Computed values

tetragonal Au5MgSr [I-4m2], (100) facet, 14.3 Å thick layer by PBEsol => work function 4.46 eV
ScAu4 [C2/m] by r2SCAN (remark: doubtful: the average over energy may be far from the value at the Fermi level itself, and can even change the other way) => D(E) averaged from about 0.4 eV below to about 0.4 eV above EF 0.267 states/eV per atom
HfMn8Al3 [P3m1], In substituting for Al (next to 3 Al, 1 Hf and 12 Mn), 1 in 9 by PET-OMat-S (machine-learned potential) => substitution energy 1.22 eV
cubic Cu4IrNb [F-43m], neutral Ir monovacancy (V_Ir), 24-site supercell, all Δμ = 0 relative to the elemental phases by r2SCAN+SOC => formation enthalpy 3.62 eV
orthorhombic Au5Hf [Cmmm], (010) facet, 6.0 Å thick layer by PBEsol => D(E) averaged from about 0.2 eV below to about 0.2 eV above EF 0.782 states/eV per atom
monoclinic WNiO4 [P2_1/c], (010) facet, 4.7 Å thick layer by HSE06 => VBM depth below vacuum 9.08 eV
cubic IrCrVSi [F-43m] by PET-OMat-S (machine-learned potential) => bulk modulus B0 249 GPa
orthorhombic Co2Cr [Cmcm] by PBEsol+DMFT => largest long-lived d-shell local moment in the paramagnetic state 0.231 μ_B, largest unscreened (instantaneous) d-shell local moment 2.025 μ_B, quasiparticle mass renormalization 1.461
hexagonal Sc2AsSe [P6_3/mmc] by PET-OMAD-S (machine-learned potential) => ΔEf -1.62 eV atom⁻¹
monoclinic AlInSe2 [C2/c], (001) facet, 12.3 Å thick layer by HSE06 => calculated min. direct gap 1.839 eV
monoclinic SnCu2Ca2 [C2/c] by MACE-MPA-0 (machine-learned potential) => ΔEf -0.38 eV atom⁻¹
rhombohedral CdZnCo8Si6 [R3] by PBEsol+DMFT => largest long-lived d-shell local moment in the paramagnetic state 0.250 μ_B, largest unscreened (instantaneous) d-shell local moment 1.352 μ_B, quasiparticle mass renormalization 1.450